At the r²SCAN level, the (11-1) surface of CaWO4 (P2/c) (ending in O over O and O) shows a filled surface states above valence top of 0.25 eV and a tensile surface stress averaged over directions of 1.1 N/m.
At the r²SCAN level, the (010) surface of GaLiSiO<sub>4</sub> (#33) (terminated by Li (out of LiGa) over O, SiO<sub>2</sub>, O, Ga (out of LiGa) and LiGa) shows an outer atoms move out from slab middle (Li) of 0.02 Å.